Calculated properties

We ran rev-vdW-DF2 on C2 adsorbed on Ru(0001) precovered with 5.9 N per nm² (1.02 nm² cell) (remark: the layer rearranges into a higher form than its reference, and a lower one may exist) and found that its minimum adsorbate–surface C–Ru distance is 2.02 Å and its C-C bond length of the adsorbed species is 1.34 Å.